Crystal, Space group, Theory, Result
HfCoRhSn, F-43m, r2SCAN, free-carrier plasma energy without interband screening 2.21 eV; lowest bulk plasmon energy 15.31 eV; interband absorption onset energy 0.70 eV; αs (opaque sample) 53 %; T_vis of a 10 nm film 16 %; mean imaginary part of the interband dielectric function from 800 to 2500 nm 8.4
Ti2WSi6, C222, r2SCAN, free-carrier plasma energy without interband screening 3.73 eV; minimum unscreened ħω_p over polarizations 3.54 eV; lowest bulk plasmon energy 20.53 eV; αs (opaque sample) 50 %; T_vis of a 10 nm film 22 %; hyperbolic spectral bandwidth Δ(ħω) 0.00 eV
LaMgIrSi2, I-4m2, r2SCAN, free-carrier plasma energy without interband screening 3.29 eV; minimum unscreened ħω_p over polarizations 3.21 eV; lowest bulk plasmon energy 15.36 eV; αs (opaque sample) 48 %; T_vis of a 10 nm film 28 %; hyperbolic spectral bandwidth Δ(ħω) 0.00 eV
Mg6PdSb2, P-62m, r2SCAN, free-carrier plasma energy without interband screening 4.00 eV; lowest bulk plasmon energy 13.42 eV; αs (opaque sample) 47 %; T_vis of a 10 nm film 25 %; hyperbolic spectral bandwidth Δ(ħω) 0.00 eV; mean imaginary part of the interband dielectric function from 800 to 2500 nm 20
ScZr2ZnO, P4/mmm, r2SCAN, free-carrier plasma energy without interband screening 3.54 eV; minimum unscreened ħω_p over polarizations 3.29 eV; lowest bulk plasmon energy 9.23 eV; αs (opaque sample) 45 %; T_vis of a 10 nm film 22 %; hyperbolic spectral bandwidth Δ(ħω) 0.00 eV
YAuAl3, I4mm, r2SCAN, free-carrier plasma energy without interband screening 4.27 eV; minimum unscreened ħω_p over polarizations 3.53 eV; lowest bulk plasmon energy 14.03 eV; −ε′/ε″ (633 nm) 0.06; αs (opaque sample) 40 %; T_vis of a 10 nm film 18 %
NiRhB, F-43m, r2SCAN, free-carrier plasma energy without interband screening 7.17 eV; lowest bulk plasmon energy 8.92 eV; −ε′/ε″ (633 nm) 0.62; αs (opaque sample) 35 %; T_vis of a 10 nm film 29 %; mean imaginary part of the interband dielectric function from 800 to 2500 nm 22
ZrTiRu, P4/nmm, r2SCAN, free-carrier plasma energy without interband screening 4.03 eV; minimum unscreened ħω_p over polarizations 2.71 eV; lowest bulk plasmon energy 10.15 eV; αs (opaque sample) 41 %; T_vis of a 10 nm film 16 %; hyperbolic spectral bandwidth Δ(ħω) 0.00 eV
Y5Ir4In, P4/mmm, r2SCAN, free-carrier plasma energy without interband screening 3.96 eV; lowest bulk plasmon energy 11.38 eV; −ε′/ε″ (633 nm) 0.44; αs (opaque sample) 39 %; T_vis of a 10 nm film 39 %; hyperbolic spectral bandwidth Δ(ħω) 0.00 eV
MgZrRh4Zn2, P4/mmm, r2SCAN, free-carrier plasma energy without interband screening 4.79 eV; lowest bulk plasmon energy 14.30 eV; αs (opaque sample) 43 %; T_vis of a 10 nm film 22 %; hyperbolic spectral bandwidth Δ(ħω) 0.00 eV; mean imaginary part of the interband dielectric function from 800 to 2500 nm 28
MgCoSi3, Cmmm, r2SCAN, free-carrier plasma energy without interband screening 4.71 eV; minimum unscreened ħω_p over polarizations 3.08 eV; lowest bulk plasmon energy 18.25 eV; αs (opaque sample) 45 %; T_vis of a 10 nm film 30 %; hyperbolic spectral bandwidth Δ(ħω) 0.00 eV
CaIrO3, Cmcm, r2SCAN, free-carrier plasma energy without interband screening 1.53 eV; minimum unscreened ħω_p over polarizations 0.14 eV; lowest bulk plasmon energy 1.01 eV; interband absorption onset energy 0.47 eV; transparency bandwidth above the plasmon resonance 0.00 eV; αs (opaque sample) 76 %